DFT results

1. CdZn₃Ca₈Si₄ [Pm3̄m, #221]: MS-PBEl (remark: doubtful: it includes the strain energy of another functional's geometry) ΔH_mix relative to Ca₂ZnSi (Fm3̄m) and Ca₂CdSi (Fm3̄m) 0.370 meV per atom